{"compound": "BiSbTe5", "space_group": "Cm", "system": "-2% uniaxial strain along [010]", "method": "r2SCAN+D3(BJ)", "mean atomic volume [Å³/atom]": 37.5}